Simulation summary

* CaCoO2 (calcium cobalt oxide) (#123), -1.6% [100] uniaxial strain: BLYP+U calculated bandgap 0.00 eV
* ordered Ta0.5Nb0.5TiAl6 (#47): PET-OMat-S (machine-learned potential) (remark: without LO-TO splitting) highest Γ-point phonon frequency 351 cm-1
* YbGeAsCl (#160): r2SCAN+rVV10 (remark: 4f levels left out) calculated minimum vertical band gap 1.325 eV
* MgSnO2 (P4/nmm): LDA calculated bandgap 1.78 eV